Formula, Symmetry, Theory, Remark, Compression modulus [GPa], experiment
SnGeS4, No. 82, PBEsol, -, 17, -
BaSe, No. 194, r²SCAN, -, 37, BaSe (Fm-3m): bulk modulus = 41.5 GPa
W2SiGe3, C2, MACE-MPA-0 (machine-learned potential), -, 219, -
LiSr2CuAs2, P-6m2, PBEsol, -, 53, -
Ga7NAs6, R3, PBEsol, -, 78, -
CuCd2InS4, I-42m, PBEsol, -, 68, -
Sr2AuP, No. 225, PET-OMAD-S (machine-learned potential), -, 49, -
BaSrMg4Cu4, Cmmm, HSE06, -, 37, -
BiTeF, No. 186, PBEsol, -, 28, -
PbMgSSe, No. 160, PBEsol, -, 63, -
SrSe3, No. 7, PBEsol, -, 34, -
V2TaCrNb2C6, No. 5, MACE-MPA-0 (machine-learned potential), not the ground state, 284, -